DFT results

gas-phase dissociative ionization e⁻ + tBuCOOH → (CH3)3CCO2 + H⁺ + 2 e⁻, parent molecule: pivalic acid; CCSD(T)//ωB97X-D3(BJ); 0 K thermochemical threshold energy 18.24 eV
monoclinic P21/c HfO2 with 3.12% cation-site Ba doping and 1.56% of O sites vacant for charge compensation, polar-phase (001) in-plane lattice, ε_∥ = -1%, this phase in its lowest-energy epitaxial orientation, single quasirandom Hf31BaO63 supercell; r²SCAN+rVV10; ECN(Ba) 5.8; average first-shell bond length of Ba 2.536 Å; ECN(Hf) 6.6; average first-shell bond length of Hf 2.115 Å; ECN(O) 3.3; average first-shell bond length of O 2.115 Å
a-InGaZnO4, Zn atom (bonded to 5 O; 2.71 Å from the defect) at interstitial H (charge -1; as H on metal; nearest metals Zn at 1.7 Å, Ga at 1.8 Å, Zn at 2.7 Å, Ga at 2.9 Å and Zn at 3.0 Å); HSE06 on r²SCAN geometries (remark: such values missed their lab check; a learned potential made the glass; usually not the lowest form at this charge; the sign means little, as η is near 1); ⁶⁷Zn quadrupole coupling constant (C_Q) -19.0 MHz
GaN in P63mc, (0001) intrinsic stacking fault with ...ABABCBCB... stacking, stretched by 3% perpendicular to the plane, with the work term for that constant stress included; r2SCAN (remark: not checked against measurements); fault energy per unit area 21.0 mJ/m²